Calculated properties

r2SCAN predicts that cubic Rb₃AgBr₄ (space group Pm3̄m, cubic) (remark: doubtful: it includes the strain energy of another functional's geometry) has a mixing enthalpy with respect to Fm3̄m RbBr and Fm3̄m AgBr of 108.6 meV/atom.
PBEsol gives BeTe (space group F-43m) (+3.6% biaxial strain in the (110) plane, other dimensions held) a theoretical E_gap of 1.8 eV. As measured, unstrained BeTe (zinc blende, F-43m) has a band gap of 2.8 eV (300 K, indirect, optical reflection).